First-principles data

r2SCAN meta-GGA predicts that W2Mn2Fe2GaAl (P-4m2) has a volume scaling exponent of the magnetic moment of 1.93 and a modulus of hydrostatic compression of 164 GPa.